{"formula": "LuCo3B2", "sg": "P6/mmm", "xc": "DFT-PBEsol", "degree of current spin polarization (negative when minority-spin dominated) [%]": 0.0, "ratio of the highest to the intermediate plasma energy ħω_p": 3.2}
{"formula": "Sr₃As₂O₃Te₃", "sg": "R3m", "xc": "DFT-HSE06", "computed Eg (direct) [eV]": 1.90}
{"formula": "Zn₂GeSe₂S₂", "sg": "Fmm2", "xc": "DFT-r2SCAN", "formation energy per atom [eV atom⁻¹]": -0.7}
{"formula": "ScCuBe₂", "sg": "R3̄m", "xc": "DFT-r2SCAN", "crystal density [g cm⁻³]": 4.21, "decomposition energy (negative if stable) [meV atom⁻¹]": 51, "cohesive energy Ec [eV atom⁻¹]": 4.06, "total DOS at the Fermi energy [per eV per atom]": 0.44}
{"formula": "Sr₂Os₃B₅", "sg": "C2", "xc": "DFT-r2SCAN", "solar absorption efficiency of a flat surface [%]": 59, "plasmonic quality factor −ε1/ε2 at 532 nm": 0.00, "reflectance R at λ = 532 nm [%]": 39, "daylight transmittance at a film thickness of 10 nm [%]": 36, "difference in reflectivity between polarization directions at a wavelength of 532 nm [points]": 6}
{"formula": "Cu₂WSe₄ (copper tungsten selenide)", "sg": "I4̄2m", "xc": "DFT-r2SCAN", "crystal density [g cm⁻³]": 5.99, "decomposition energy (negative if stable) [meV atom⁻¹]": -33, "cohesive energy Ec [eV atom⁻¹]": 4.10}
{"formula": "NaSbBr2F2", "sg": "Cmm2", "xc": "DFT-r2SCAN", "ε∞ (r2SCAN)": 3.26}
{"formula": "Ga2S3", "sg": "Imm2", "xc": "DD-RSH-CAM with spin-orbit coupling", "computed band gap [eV]": 3.1, "measured": "Ga2S3 (Cc): band gap 3.2 eV"}
{"formula": "Na₃LuF₆", "sg": "R3", "xc": "r²SCAN+rVV10", "static k value": 5}
{"formula": "BaLa7Bi8", "sg": "Pmmm", "xc": "r²SCAN+rVV10", "mean atomic volume [Å³/atom]": 37}
{"formula": "Zn₂PoO₃Br₂", "sg": "Pccn", "xc": "r²SCAN+rVV10", "lowest optical phonon frequency at Γ [cm^-1]": 15, "highest optical phonon frequency for q → 0 including the nonanalytic term [cm^-1]": 735, "lowest principal value of static εr": 8.66}
{"formula": "LiYIn₂", "sg": "Fm3̄m", "xc": "DFT-r2SCAN", "degree of current spin polarization (negative when minority-spin dominated) [%]": 0.0}